Calculated properties

Compound; Space group; Theory; Magnetic moment per atom [Bohr magnetons per atom]; expt.
ZnMnFe4O8; F-43m; r²SCAN+U; 1.1; Mn0.5Zn0.5Fe2O4 (alloy, spinel, Fd-3m): saturation moment per atom = 1 μB